Simulation summary

Compound	System	Theory	Remark	Result
one Kr atom on free-standing graphene with a six-atom hole (one ring) whose 6 rim atoms each carry one H	-	RPBE-D3(0) on r2SCAN+rVV10 geometries	r2SCAN+rVV10 missed its lab check on the few such cases measured	adsorption energy (in its physisorption well, negative if bound) -0.145 eV
N/Mo(111)	1.9 nitrogen atoms per square nanometre, energetically most favourable site	RPBE on rescaled rev-vdW-DF2 geometries	the same calculation in rev-vdW-DF2 missed its lab check on pure metals	adsorption energy (N taken from gaseous NH3 minus 3/2 H2, negative if exothermic) -0.28 eV
AlMe2Cl adsorbate on pristine RuO2(110)	adsorbed without dissociation, 0.85/nm²	rev-vdW-DF2	the same calculation in r2SCAN+rVV10 missed its lab check; partly dissociated, with a bond stretched by over 18%; at best metastable, as a reacted form is lower in r2SCAN+rVV10	adsorption energy (against half a free [AlMe2Cl]2 molecule) -2.11 eV
clean Al-adatom AlN(0001)-(2×2) surface	reaction GaH(g) → GaH* (adsorption of a growth species), cell cross-section 1.00 nm² parallel to the surface	HSE06-D3(BJ)//r2SCAN+rVV10	not checked against measurements; includes a rearrangement of the surface	adsorption energy (negative if bound) -3.19 eV
AlMe2Cl adsorbed on bare amorphous Al2O3	adsorbed without dissociation, 0.90/nm²	HSE06-D3//r2SCAN+rVV10	not checked against measurements; one small patch, and a learned potential made the glass; at best metastable, as a reacted form is lower in r2SCAN+rVV10	adsorption energy (against half a free [AlMe2Cl]2 molecule) -2.24 eV
AlMe2Cl adsorbed on amorphous Si3N4 with 4.3 F and 4.3 NH per nm²	adsorbed without dissociation, 0.86/nm²	ωB97M-V//r2SCAN+rVV10	not checked against measurements; one small patch, and a learned potential made the glass; the surface is metastable, as it has a lower form	adsorption energy (against half a free [AlMe2Cl]2 molecule) -0.63 eV
atomic P on the Al/Sc-terminated Al3Sc(111) surface	1.1 P atoms/nm², most stable site	r2SCAN+rVV10 on rescaled rev-vdW-DF2 geometries	the same calculation in rev-vdW-DF2 missed its lab check on pure metals	adsorption energy (P taken from gaseous PH3 minus 3/2 H2, negative if exothermic) -1.48 eV
AlCl3 adsorbed on bare Ge(100), with buckled dimers (p(2×2))	coverage 0.78 per nm², intact	r2SCAN+rVV10	this method missed its lab check	adsorption energy (against half a free Al2Cl6 molecule) -1.06 eV
one H2S molecule on free-standing monolayer h-BN with a six-atom hole (one ring) whose 6 rim atoms each carry one H	-	RPBE-D3(0) on r2SCAN+rVV10 geometries	r2SCAN+rVV10 missed its lab check on the few such cases measured	adsorption energy (in its physisorption well, negative if bound) -0.231 eV
AlMe2Cl adsorbed on bare CoSi2(111), ending in a Si-Co-Si trilayer	adsorbed without dissociation, 0.91/nm²	vdW-DF2	not checked against measurements; at best metastable, as a reacted form is lower in r2SCAN+rVV10	adsorption energy (against half a free [AlMe2Cl]2 molecule) 0.13 eV
F* on Si-terminated Mo3Si(110)	1.5 fluorine atoms per square nanometre, energetically most favourable site	BEEF-vdW on rescaled rev-vdW-DF2 geometries	the same calculation in rev-vdW-DF2 missed its lab check on pure metals	adsorption energy (F taken from gaseous HF minus ½ H2, negative if exothermic) -1.16 eV
atomic P on the Ni-terminated δ-Ni2Si(100) surface	axes b < a < c, 1.9 P atoms/nm², most stable site	RPBE on rescaled rev-vdW-DF2 geometries	the same calculation in rev-vdW-DF2 missed its lab check on pure metals; the clean slab may be magnetic	adsorption energy (P taken from gaseous PH3 minus 3/2 H2, negative if exothermic) -0.96 eV
one HCl molecule on free-standing graphene with a six-atom hole (one ring) whose 6 rim atoms each carry one H	-	RPBE-D3(0) on r2SCAN+rVV10 geometries	r2SCAN+rVV10 missed its lab check on the few such cases measured	adsorption energy (in its physisorption well, negative if bound) -0.267 eV
AlCl3 adsorbed on amorphous SiO2 with 4.1 Si-CH3 per nm²	coverage 0.69 per nm², intact	RPBE-D3//r2SCAN+rVV10	not checked against measurements; one small patch, and a learned potential made the glass	adsorption energy (against half a free Al2Cl6 molecule) -0.57 eV
AlCl3 on a clean Si(111) slab with a (2×2) adatom–rest-atom structure	adsorbed without dissociation, 0.65/nm²	r2SCAN+rVV10	this method missed its lab check	adsorption energy (against half a free Al2Cl6 molecule) -1.22 eV
AlMe3 adsorbed on bare wurtzite ZnO(10-10)	adsorbed without dissociation, 0.75/nm²	HSE06-D3//r2SCAN+rVV10	not checked against measurements; at best metastable, as a reacted form is lower in r2SCAN+rVV10	adsorption energy (against half a free Al2Me6 molecule) -2.04 eV
AlMe3 adsorbed on bare hexagonal La2O3(0001)	adsorbed without dissociation, 0.83/nm²	rev-vdW-DF2//r2SCAN+rVV10	not checked against measurements	adsorption energy (against half a free Al2Me6 molecule) -1.71 eV
atomic N on the Ni/Si-terminated NiSi(111) surface	axes b < a < c, 1.3 N atoms/nm², most stable site	r2SCAN+rVV10 on rescaled rev-vdW-DF2 geometries	the same calculation in rev-vdW-DF2 missed its lab check on pure metals	adsorption energy (N taken from gaseous NH3 minus 3/2 H2, negative if exothermic) 0.15 eV
AlMe3 adsorbed on bare rutile TiO2(110)	adsorbed without dissociation, 0.87/nm²	ωB97M-V//r2SCAN+rVV10	not checked against measurements; partly dissociated, with a bond stretched by over 18%; depends on the slab's thickness; at best metastable, as a reacted form is lower in r2SCAN+rVV10	adsorption energy (against half a free Al2Me6 molecule) -1.18 eV
one Ne atom on free-standing monolayer h-BN with a triangular nine-atom hole (six B and three N) whose 9 rim atoms each carry one H	-	HSE06-D3(BJ) on r2SCAN+rVV10 geometries	r2SCAN+rVV10 missed its lab check on the few such cases measured	adsorption energy (in its physisorption well, negative if bound) -0.043 eV
AlMe2Cl adsorbed on bare monoclinic WO3(001)	adsorbed without dissociation, 0.92/nm²	HSE06-D3//r2SCAN+rVV10	not checked against measurements; at best metastable, as a reacted form is lower in r2SCAN+rVV10	adsorption energy (against half a free [AlMe2Cl]2 molecule) -0.87 eV
N/Ir(111)	1.7 nitrogen atoms per square nanometre, energetically most favourable site	rev-vdW-DF2	this method missed its lab check on pure metals	adsorption energy (N taken from gaseous NH3 minus 3/2 H2, negative if exothermic) 0.56 eV
O* on Al-terminated Al3Ta(110)	1.4 oxygen atoms per square nanometre, energetically most favourable site	r2SCAN+rVV10 on rescaled rev-vdW-DF2 geometries	the same calculation in rev-vdW-DF2 missed its lab check on pure metals	adsorption energy (O taken from gaseous H2O minus H2, negative if exothermic) -1.66 eV
AlMe3 adsorbed on GaAs(100)-(2×2), ending in As dimers with one H each	coverage 0.78 per nm², intact	ωB97M-V//r2SCAN+rVV10	not checked against measurements	adsorption energy (against half a free Al2Me6 molecule) -0.46 eV
O/Rh(110)	1.6 oxygen atoms per square nanometre, energetically most favourable site	RPBE on rescaled rev-vdW-DF2 geometries	the same calculation in rev-vdW-DF2 missed its lab check on pure metals	adsorption energy (O taken from gaseous H2O minus H2, negative if exothermic) 0.43 eV
AlMe3 adsorbed on bare rutile GeO2(110)	adsorbed without dissociation, 0.93/nm²	HSE06-D3//r2SCAN+rVV10	not checked against measurements; the gap nearly closes, so it's sensitive to the cell and method; depends on the slab's thickness; at best metastable, as a reacted form is lower in r2SCAN+rVV10	adsorption energy (against half a free Al2Me6 molecule) -0.76 eV
atomic O on the Al-terminated Al3Ti(110) surface	1.4 O atoms/nm², most stable site	BEEF-vdW on rescaled rev-vdW-DF2 geometries	the same calculation in rev-vdW-DF2 missed its lab check on pure metals	adsorption energy (O taken from gaseous H2O minus H2, negative if exothermic) -1.88 eV
AlCl3 adsorption complex on fully NH-terminated TiN(111), the NH sitting in the following N layer positions	adsorbed without dissociation, 1.08/nm²	vdW-DF2	not checked against measurements; an idealized termination; a bond of the surface opens	adsorption energy (against half a free Al2Cl6 molecule) -1.25 eV
AlMe2Cl adsorbed on bare monoclinic ZrO2(001)	coverage 0.93 per nm², intact	RPBE-D3//r2SCAN+rVV10	not checked against measurements; the surface is metastable, as it has a lower form; at best metastable, as a reacted form is lower in r2SCAN+rVV10; a bond of the surface opens	adsorption energy (against half a free [AlMe2Cl]2 molecule) -1.94 eV
AlCl3 on clean 4H-SiC(11-20)	adsorbed without dissociation, 0.93/nm²	RPBE-D3//r2SCAN+rVV10	the same calculation in r2SCAN+rVV10 missed its lab check	adsorption energy (against half a free Al2Cl6 molecule) -2.69 eV
AlCl3 on the fluorinated (111) surface of bixbyite In2O3 carrying 10.1 F atoms per nm²	adsorbed without dissociation, 0.56/nm²	RPBE-D3//r2SCAN+rVV10	not checked against measurements; one of several forms of this termination; a bond of the surface opens	adsorption energy (against half a free Al2Cl6 molecule) -1.60 eV
clean Si(001)-2×1, with its top layer of As	reaction As2(g) → As2* (adsorption of a growth species), 2.36 nm² cell	RPBE//r2SCAN+rVV10	not checked against measurements; includes a rearrangement of the surface	adsorption energy (negative if bound) 0.19 eV